Computed values

At the rev-vdW-DF2 on r2SCAN+rVV10 geometries level, the reaction Si-N + HBr → Si-Br + H-N of one molecule with one Si-N bond in amorphous SiOCN with 11% H (modelled as Si40O40N18C10H14) (at one 1.78 Å bond picked as typical, with the attacked Si bonded to 1 O, 2 N and 1 C, and the leaving N to 3 Si at angles of 109° and 126° to the bond) (remark: the same calculation in r2SCAN+rVV10 missed its lab check on reaction energies; the glass is a bond-switching model; the attacked bond doesn't fully break) shows an E(product) − E(empty glass) − E(free molecule) of 0.71 eV. At the r2SCAN ΔSCF on r2SCAN+rVV10 geometries level, a surface Ti atom (bonded to 5 N, and to N of the adsorbate; 1.1 Å below the adsorbate-free surface's top heavy atom; one of 2 alike) beside adsorbed atomic N on NH-terminated TiN(111) (1 ML of NH on the sites of the next N layer) (coverage 1.08 per nm²) (remark: its lab check passed, but had no case like this; an idealized termination; its calibration, in a metal, may not carry over; a bond of the surface opens) shows a Ti 2p3/2 binding energy (referenced to the Fermi level, calibrated to one measured line) of 454.77 eV. At the rev-vdW-DF2//r2SCAN+rVV10 level, the reaction Si2H6(g) → SiH3* + SiH3* (dissociative adsorption) at two atoms of one trimer (bare As and bare As) on clean InAs(111)B-2×2 (1.92 nm² cell) (remark: r2SCAN+rVV10 missed its lab check on barriers) shows an activation barrier from the adsorbed state of 1.77 eV, an energy of the transition state above the separated reactants of 1.41 eV, an activation energy for the back reaction of 1.85 eV and a ΔE‡_overall, largest rise from any state to a subsequent one of 1.77 eV. According to harmonic transition-state theory on rev-vdW-DF2, the reaction AlH(CH3)2* → Al(CH3)2* + H* on Al/Sc-terminated Al3Sc(111) precovered with 8.6 Cl per nm² (1.16 nm² cell) (remark: this method missed its lab check on clean surfaces' barriers; the saddle has no imaginary mode on a rigid slab; the layer rearranges into a higher form than its reference, and a lower one may exist; any barrier to entering the layer is left out) has a log10 of the reactive sticking probability at 300 °C, assuming no blocking by the layer of 0.0. At the PBEsol on HSE06 geometries level, Li on Mg's site next to a vacancy of Mg in MgO [Fm-3m] (charge -1, spin 1, about C2v symmetry, nucleus: O with 6 Mg at 2.09 to 2.15 Å, 2.89 Å from the atom with the most spin, mean of 2 alike) shows an a_iso(¹⁷O) of -1.28 MHz, a uniaxial hyperfine constant b of the oxygen-17 nucleus (A∥ = a + 2b) of -4.07 MHz, a ¹⁷O quadrupole coupling constant of -0.84 MHz and a net spin within the atom's Voronoi cell of 0.051 electrons. At the HSE06-D3(BJ)//r2SCAN+rVV10 level, the reaction O-H* + Al(iPr)3 → O-Al(iPr)2* + C3H8 (first ligand exchange) on hydroxylated α-Al₂O₃(0001), with 15.3 bridging OH per nm² (1.37 nm² cell) (remark: not checked against measurements) shows a reactant adsorption energy (negative if bound) of -1.72 eV, an energy of reaction ΔE_r (reactants and products both separated) of -2.89 eV, an energy of the separated products relative to the separated reactants for the best site identified of -3.06 eV, a ΔE_rxn from separated reactants to products still adsorbed on the surface of -3.34 eV and a gaseous product desorption energy of 0.45 eV. At the r2SCAN+rVV10 level, an O₂Si-back-bonded Si dangling bond near the SiO₂/Si(111) interface (1.4 Å into the amorphous SiO2 from interface 1, total charge 0, reaction: Si-H + H2O → Si-OH + H2) (remark: one path at one site in one model; not checked against measurements) shows a forward barrier height of 1.57 eV, a barrier height for the reverse reaction of 2.14 eV and a reaction energy of -0.57 eV. At the LAK with a full core hole on r2SCAN geometries level, an O atom (neighbours Zn at 1.90 Å (which has 4 O), Zn at 1.90 Å (4 O), Zn at 2.00 Å (4 O), Zn at 2.05 Å (4 O)) in amorphous In-Ga-Zn oxide (In:Ga:Zn = 5:1:6) (defect-free, quenched sample 6, 1 eV broadening, energy scale calibrated to ZnO's measured peak) (remark: such values missed their lab check; a learned potential made the glass) shows a photon energy at which the O K-edge absorption cross section first reaches 0.25 Mb of 532.04 eV, an O K-edge XAS intensity-weighted average energy (IWAE, 528–548 eV) of 538.63 eV, an energy of the 1st of 4 peaks in the oxygen K-edge X-ray absorption spectrum of 534.0 eV, an O K-edge absorption peak energy (2nd of 4 peaks) of 537.0 eV, an O K-edge XANES peak position (peak 3 of 4) of 543.5 eV and a position of the 4th of 4 absorption peaks at the O K edge of 545.5 eV. At the HISS level, rhodium at the germanium position (Rh_Ge) in tetragonal GeO₂ (net spin 2 μB at charge +1 and 1 μB at charge 0) (remark: such values missed their lab check) shows a vertical transition energy for radiative electron capture, initial charge state +1 of 3.40 eV, a vertical excitation energy from the defect level to the CBM, initial charge state 0 of 4.92 eV, a vertical transition energy for radiative hole capture, initial charge state 0 of 0.12 eV and a vertical photoionisation energy for hole release from charge state +1 of 1.64 eV. According to PBE0-D3(BJ)//ωB97X-D3(BJ), the addition reaction WOCl₄ + H₂S → W(OH)(SH)Cl₄ in the gas phase (remark: not checked against measurements) has an enthalpy of reaction at 298 K of 39.1 kJ mol⁻¹. According to HSE, the aluminum–carbon complex (Al_Zr–C_O) in m-ZrO₂ (in its lowest form at each charge) (remark: not checked against measurements) has a relaxation volume ΔV_rel of the +1 charge state, Fermi energy at the valence band edge of -0.5 Å^3, a relaxation volume in charge state +1 with the Fermi level at the conduction band minimum of -1.1 Å^3, a biaxial strain coefficient of the formation energy ((001) plane, tensile strain positive) in charge state +1, Fermi energy at the valence-band maximum of -83 meV/% and a slope of defect formation energy vs. tensile strain, uniaxial stress along [100], charge +1, Fermi level at the valence band edge of -79 meV/%. According to r²SCAN, indium at the titanium position (In_Ti) in TiC [Fm3̄m, no. 225] has a QTAIM atomic charge q(In) of 1.43 e, a magnetic moment on the In atom of 0 μB and a shortest indium-carbon distance of 2.28 Å. According to rev-vdW-DF2, an ordered monolayer of the alcohol C10H5F17O (R-OH → RO* + ½ H2, R = 1H,1H,2H,2H-perfluorodecyl) on clean Mo(110) single-crystal surface (2.86 molecules per nm², 1 per cell) (remark: this kind of calculation missed its lab check; such tilts were far too large) has a θ_tilt of the chains (vs surface normal) of 48 °. At the HSE06 on r2SCAN geometries level, an O atom (bonded to 3 In and 1 Ga at 1.92 to 2.40 Å) in a-In–Ga–Zn–O with cation ratio In:Ga:Zn = 3:2:1 (defect-free, quenched sample 6) (remark: such values missed their lab check; a learned potential made the glass) shows a nuclear quadrupole coupling constant C_Q of ¹⁷O of 3.33 MHz. According to LAK on r2SCAN geometries, MgZnO2 (Pmc21) with In on 3.12% of the Zn sites (6.6×10²⁰ cm⁻³) (ordered alloy, periodic array of neutral dopants, at the undoped r2SCAN lattice, no spin-orbit coupling) (remark: not checked against measurements) has a calculated E_g (undoped host) of 2.854 eV. At the PBEsol on rescaled r2SCAN geometries level, an unsupported (111) film with a thickness of 2.84 nm, made of Al₂Sc [Fd3̄m, no. 227] (25 atomic layers, both faces Al-terminated and cut 1.64 Å above the next Sc layer, 300 K, current along [10-1]) (remark: not checked against measurements) shows a conductance per unit width in the ballistic limit (Fermi energy shifted by -0.2 eV) of 17.6 G₀/nm, a conductance per unit width in the ballistic limit (Fermi energy shifted by -0.1 eV) of 18.0 G₀/nm, a conductance per unit width in the ballistic limit (Fermi energy shifted by +0.1 eV) of 13.5 G₀/nm and a conductance per unit width in the ballistic limit (Fermi energy shifted by +0.2 eV) of 12.0 G₀/nm.